DFT results

Task: estimate the r2SCAN result for orthorhombic YNi4Si (space group Cmmm, no. 65).
Answer: field gradient Vzz (Y) 8.50 ×10²¹ V/m², field gradient's asymmetry (Y) 0.15, field gradient Vzz (Si) 2.79 ×10²¹ V/m² and field gradient's asymmetry (Si) 0.08

Task: estimate the r²SCAN+rVV10 result for monoclinic Ba2InAsO (space group P21/m, no. 11).
Answer: field gradient Vzz (In) -11.1 ×10²¹ V/m², field gradient's asymmetry (In) 0.44, quadrupole coupling size (In) 207 MHz, highest NQR line (In) 34.0 MHz, field gradient Vzz (As) -11.0 ×10²¹ V/m² and field gradient's asymmetry (As) 0.48

Q: What does r2SCAN give for rhombohedral CaIn2TiO6 (space group R3, no. 146)?
A: The field gradient Vzz (Ca) is 2.54 ×10²¹ V/m², the field gradient's asymmetry (Ca) is 0.00, the quadrupole coupling size (Ca) is 2.51 MHz, the highest NQR line (Ca) is 0.537 MHz, the field gradient Vzz (Ti) is 1.57 ×10²¹ V/m² and the field gradient's asymmetry (Ti) is 0.00.

Q: What does r2SCAN give for orthorhombic MgInGa6 (space group Pmm2, no. 25)?
A: The field gradient Vzz (Mg) is 1.05 ×10²¹ V/m², the field gradient's asymmetry (Mg) is 0.27, the quadrupole coupling size (Mg) is 5.06 MHz, the highest NQR line (Mg) is 1.50 MHz, the field gradient Vzz (In) is 5.35 ×10²¹ V/m² and the field gradient's asymmetry (In) is 0.04.

Q: What does r2SCAN give for orthorhombic SrCu7Zn5 (space group Imm2, no. 44)?
A: The field gradient Vzz (Sr) is 3.59 ×10²¹ V/m², the field gradient's asymmetry (Sr) is 0.14, the quadrupole coupling size (Sr) is 26.5 MHz and the highest NQR line (Sr) is 4.41 MHz.

Q: What does r2SCAN give for orthorhombic Sc2FeSn6 (space group Cmmm, no. 65)?
A: The field gradient Vzz (Sc) is -0.34 ×10²¹ V/m², the field gradient's asymmetry (Sc) is 0.61, the quadrupole coupling size (Sc) is 1.80 MHz, the highest NQR line (Sc) is 0.370 MHz, the field gradient Vzz (Fe) is -1.69 ×10²¹ V/m² and the field gradient's asymmetry (Fe) is 0.12.

Q: What does r2SCAN give for rhombohedral In2(CN2)3 (space group R-3c, no. 167)?
A: The field gradient Vzz (In) is 0.16 ×10²¹ V/m², the field gradient's asymmetry (In) is 0.00, the quadrupole coupling size (In) is 2.99 MHz, the highest NQR line (In) is 0.498 MHz, the field gradient Vzz (C) is -4.04 ×10²¹ V/m² and the field gradient's asymmetry (C) is 0.22.

Q: What does r2SCAN give for tetragonal NbVMoRu (space group P4mm, no. 99)?
A: The field gradient Vzz (Ru) is -4.54 ×10²¹ V/m², the field gradient's asymmetry (Ru) is 0.00, the quadrupole coupling size (Ru) is 50.5 MHz and the highest NQR line (Ru) is 15.2 MHz.

Q: What does r2SCAN give for orthorhombic Y2ScRu3 (space group Cmmm, no. 65)?
A: The field gradient Vzz (Sc) is 0.28 ×10²¹ V/m², the field gradient's asymmetry (Sc) is 0.48, the quadrupole coupling size (Sc) is 1.50 MHz and the highest NQR line (Sc) is 0.313 MHz.

Q: What does r2SCAN give for BaBi(SeO3)2Cl (space group Cmc21)?
A: The field gradient Vzz (Ba) is -7.73 ×10²¹ V/m², the field gradient's asymmetry (Ba) is 0.63, the quadrupole coupling size (Ba) is 44.1 MHz, the highest NQR line (Ba) is 23.4 MHz, the field gradient Vzz (Bi) is -12.4 ×10²¹ V/m² and the field gradient's asymmetry (Bi) is 0.61.

Q: What does r2SCAN give for tetragonal TaMn2Ga5 (space group I4/mmm, no. 139)?
A: The field gradient Vzz (Ta) is -6.30 ×10²¹ V/m², the field gradient's asymmetry (Ta) is 0.00, the quadrupole coupling size (Ta) is 483 MHz, the highest NQR line (Ta) is 104 MHz, the field gradient Vzz (Mn) is 5.36 ×10²¹ V/m² and the field gradient's asymmetry (Mn) is 0.00.

Q: What does r²SCAN+rVV10 give for monoclinic CrV2Te6 (space group C2/m, no. 12)?
A: The field gradient Vzz (V) is 2.99 ×10²¹ V/m², the field gradient's asymmetry (V) is 0.97, the quadrupole coupling size (V) is 3.76 MHz, the highest NQR line (V) is 0.723 MHz, the field gradient Vzz (Cr) is -1.12 ×10²¹ V/m² and the field gradient's asymmetry (Cr) is 0.68.